formula, symmetry, case, method, remark, compression modulus [GPa]
SrAsH, "R3m, No. 160", -, MACE-MPA-0 (machine-learned potential), -, 41
Sr2Zn2In4SnPb, "P4mm, No. 99", 1 + 1 superlattice, PBEsol, -, 44
TiCo2CuAlGa, "Pmm2, No. 25", 1 + 1 superlattice, PET-OMat-S (machine-learned potential), -, 140
LaAlSe2, Pm, -, r2SCAN, -, 61
Ti6AgAu, "F4132, No. 210", 2 + 2 superlattice, PET-OMAD-S (machine-learned potential), -, 126
Hf2Ti2PdCu, "Cmmm, No. 65", 1 + 1 superlattice, MACE-MPA-0 (machine-learned potential), -, 121
Ti6SnGeN2, "C2/m, No. 12", 2 + 2 superlattice, PBEsol, -, 163
CuNiO2, "P-4m2, No. 115", 2 + 2 superlattice, MACE-MPA-0 (machine-learned potential), -, 110
Hf2OsIn3, "P63/mmc, No. 194", -, PET-OMAD-S (machine-learned potential), -, 138
YLu, "P-3m1, No. 164", 2 + 2 superlattice, SevenNet-0 (machine-learned potential), doubtful: it relaxed to a cell whose proportions differ from the given one's by over 8%, 45
CrMoAs4, P-3m1, 2 + 2 superlattice, MACE-MPA-0 (machine-learned potential), doubtful: it relaxed to a cell whose proportions differ from the given one's by over 8%, 94
ScAlTe2, "P-3m1, No. 164", 4 + 4 superlattice, PBEsol, -, 54
BaSrO2, P-3m1, 2 + 2 superlattice, HSE06, -, 81
NiGe2, "Fm-3m, No. 225", -, PBEsol, -, 124
Na2SrCaSb2, "P-4m2, No. 115", 1 + 1 superlattice, PBEsol, -, 28
ScInN2, "P-4m2, No. 115", 1 + 1 superlattice, r2SCAN, -, 143